First-principles data

* galena (lead sulfide), (001) surface plane, 11.8-Å-thick slab: PBE EA 3.08 eV [lab value: PbS (Fm-3m): electron affinity 4.6 eV (300 K)]
* rutile-type silica, (100) surface plane, 10.5-Å-thick slab: HSEsol EA 3.56 eV [lab value: SiO2 (phase not stated): electron affinity 0.9 eV]